Formula; Space group; Method; Remark; Heat of formation [eV per atom]
ordered K0.5Na0.5GeAs; P3m1, No. 156; LAK; doubtful: it includes the strain energy of another functional's geometry; -0.3